HSE06 predicts that Hf1 O6 Si2 [C2/c] has a calculated minimum direct energy gap of 7.52 eV.
HSE06 gives K2TlGdI6 [C2] a calculated minimum direct energy gap of 4.16 eV and a calculated SOC-corrected band gap of 3.69 eV.
HSE06 gives CdZr(AsO4)2 [I-4m2] a calculated minimum direct energy gap of 5.54 eV.
Measurements on ZnGeP2 (I-42d) find a smallest direct gap of 2.37 eV (chalcopyrite, 300 K, A transition, pseudodirect material) and a density of 4.146 g/cm³ (single crystal). HSEsol gives chalcopyrite ZGP a calculated minimum direct energy gap of 1.91 eV, a theoretical density of 4.24 g/cm3 and an E$_{compound}$ − E$_{competing}$ phases of -37 meV per atom.